{"compound": "MgCd2HgS4", "space_group": "I-42m", "system": "ε_[100] = +0.8%, uniaxial", "method": "DFT (LDA)", "hole mass (harmonic mean over directions) [m_e]": 0.350, "energy relative to the unstrained cell [meV/atom]": 0.137, "uniaxial stress, positive in tension [GPa]": 0.236}
{"compound": "Pb5CdSn2Te8", "space_group": "Cm", "method": "hybrid DFT (HSE06)", "computed smallest direct gap [eV]": 1.087}
{"compound": "LuI3", "space_group": "P63/m", "method": "HSE06+D3", "volume [Å³/atom]": 46.7}
{"compound": "SrSc2HfO6", "space_group": "R-3", "method": "DFT-PBEsol", "volume [Å³/atom]": 13.9}
{"compound": "Ti7Te", "space_group": "Fm-3m", "method": "MACE-MPA-0 (machine-learned potential)", "remark": "without LO-TO splitting", "top optical phonon [cm-1]": 158}
{"compound": "V4ZnC2As", "space_group": "P-6m2", "method": "r2SCAN+rVV10", "density of states within about 0.2 eV of the Fermi level [states/eV per atom]": 0.518}
{"compound": "Ca2HfO4", "space_group": "I4/mmm", "method": "G0W0+BSE", "binding energy of the lowest direct exciton [eV]": 0.568, "refractive index at 589 nm with excitons": 1.997}
{"compound": "RuSi", "space_group": "Fm-3m", "method": "PET-OMat-S (machine-learned potential)", "energy relative to the P4/nmm structure [meV/atom]": 518.1}
{"compound": "MnNi3S4", "space_group": "P-43m", "method": "GAM", "energy of formation [eV/atom]": -0.24}
{"compound": "ZrIrGa5", "space_group": "P4/mmm", "method": "MACE-MPA-0 (machine-learned potential)", "energy of formation [eV/atom]": -0.49}
{"compound": "MgCu7S5Se3", "space_group": "P3m1", "system": "biaxially strained by +1% in the (0001) plane", "method": "SOGGA", "density of states within about 0.4 eV of the Fermi level [states/eV per atom]": 0.735, "energy relative to the unstrained cell [meV/atom]": 0.938, "mean in-plane stress, positive in tension [GPa]": 0.899}
{"compound": "IrCo8", "space_group": "I4/mmm", "system": "at a pressure of 8 GPa", "method": "DFT-PBEsol", "net moment [μB/atom]": 1.40}
{"compound": "Li3PSe4", "space_group": "Pmn21", "method": "r2SCAN+D3(BJ)", "remark": "doubtful", "mean electron mass [m_e]": 0.70}
{"compound": "Sc2HfIn", "space_group": "P4/mmm", "method": "hybrid DFT (HSE06)", "lowest optical phonon at the zone centre (negative if imaginary) [cm⁻¹]": 97.58}
{"compound": "TaMoSi2C4", "space_group": "P3m1", "system": "ordered, space group P3m1, 10% unlike pairs", "method": "optB88-vdW", "remark": "doubtful: it includes the strain energy of another functional's geometry", "energy of formation [eV/atom]": 0.06}
{"compound": "NiCu2", "space_group": "Cmcm", "method": "DFT-PBEsol", "elastic Debye temperature [K]": 408.6}